First-principles data

Within HSE, a W_Hf center in polar orthorhombic hafnium dioxide (No. 29) (charge -1, spin 3/2, about C1 symmetry, nucleus: Hf with 7 O at 2.05 to 2.27 Å, 3.4 Å from the atom with the most spin) (remark: hardly checked against measurements for such a metal; the electron may be partly the host's own; the isotropic part lacks core polarization) is found to have an isotropic component of the ¹⁷⁷Hf hyperfine tensor of 7.00 MHz and a dipolar ¹⁷⁷Hf hyperfine coupling constant T (A∥ = a_iso + 2T) of 0.20 MHz.
The Al_Hf–N_O complex in HfZrO4 (hafnium zirconate) (No. 7) (polar orthorhombic phase, Hf and Zr in alternate (001) planes, charge +1, spin 1/2, on the O site with 2 Hf and 1 Zr at a mean 2.11 Å, about C1 symmetry, nucleus: Hf with 7 O at 2.08 to 2.29 Å, 3.13 Å from the atom with the most spin) was studied in HSE (remark: the isotropic part lacks core polarization), where its isotropic component of the ¹⁷⁷Hf hyperfine tensor equals 24.0 MHz and its dipolar ¹⁷⁷Hf hyperfine coupling constant T (A∥ = a_iso + 2T) equals 2.13 MHz.
Within HSE, the F_O–Si_Hf complex in hafnon (hafnium(IV) silicate) (charge +2, spin 1/2, about C1 symmetry, nucleus: Hf with 8 O at 2.05 to 2.56 Å, 2.15 Å from the atom with the most spin) (remark: the isotropic part lacks core polarization) is found to have an isotropic component of the ¹⁷⁷Hf hyperfine tensor of -15.9 MHz and a dipolar ¹⁷⁷Hf hyperfine coupling constant T (A∥ = a_iso + 2T) of 0.49 MHz.